DFT results

When a Sr substitutional on Si in 4H-carborundum (4H, Si(k) site, q = -2, defect concentration 1×10²⁰ cm⁻³, free-carrier scattering neglected) is calculated with HSE06 (partly with r2SCAN force constants) + T-matrix and Boltzmann transport (remark: the same calculation in r2SCAN missed its lab check on dopants that give free carriers; the defect's scattering is probably a little low; from a small supercell, whose images affect the defect strongly), the average inverse phonon lifetime due to defects at 2 THz is 3.0 ns⁻¹, the average inverse phonon lifetime due to defects at 3 THz is 470 ns⁻¹, the average inverse phonon lifetime due to defects at 4 THz is 130 ns⁻¹, the average inverse phonon lifetime due to defects at 6 THz is 67 ns⁻¹, the average inverse phonon lifetime due to defects at 8 THz is 130 ns⁻¹ and the average inverse phonon lifetime due to defects at 12 THz is 110 ns⁻¹. When a vacant Ga lattice site in α-gallium sesquioxide (q = -3, defect density 1×10²⁰ cm⁻³, without phonon-carrier scattering) is calculated with PBEsol (partly with r2SCAN force constants) + T-matrix and Boltzmann transport (remark: the same calculation in r2SCAN missed its lab check on dopants that give free carriers; the defect's scattering is probably a little low; the change in the bonds probably reaches beyond the atoms calculated; a lower structure may have been missed; this charge state may not be the stable one), the average inverse phonon lifetime due to defects at 1.5 THz is 3.2 ns⁻¹, the average inverse phonon lifetime due to defects at 2 THz is 10 ns⁻¹, the average inverse phonon lifetime due to defects at 3 THz is 90 ns⁻¹, the average inverse phonon lifetime due to defects at 4 THz is 110 ns⁻¹, the average inverse phonon lifetime due to defects at 6 THz is 130 ns⁻¹ and the average inverse phonon lifetime due to defects at 8 THz is 200 ns⁻¹. When interstitial Li in wurtzite ZnO (P63mc) (charge +1, no free-carrier scattering, 1e20 defects/cm³) is calculated with HSE06 (partly with r2SCAN force constants) + T-matrix and Boltzmann transport (remark: the same calculation in r2SCAN missed its lab check on dopants that give free carriers; the defect's scattering is probably a little low; the longest shear waves are probably too slow), the average inverse phonon lifetime due to defects at 0.5 THz is 0.011 ns⁻¹ and the average inverse phonon lifetime due to defects at 1 THz is 0.19 ns⁻¹. When a N substitutional on As in zinc-blende gallium monoarsenide (1 × 10²⁰ neutral defects per cubic centimeter) is calculated with PBEsol (partly with r2SCAN force constants) + T-matrix and Boltzmann transport (remark: the same calculation in r2SCAN missed its lab check), the average inverse phonon lifetime due to defects at 0.5 THz is 0.012 ns⁻¹, the average inverse phonon lifetime due to defects at 1 THz is 0.26 ns⁻¹, the average inverse phonon lifetime due to defects at 1.5 THz is 3.0 ns⁻¹, the average inverse phonon lifetime due to defects at 2 THz is 21 ns⁻¹, the average inverse phonon lifetime due to defects at 3 THz is 74 ns⁻¹ and the average inverse phonon lifetime due to defects at 4 THz is 12 ns⁻¹.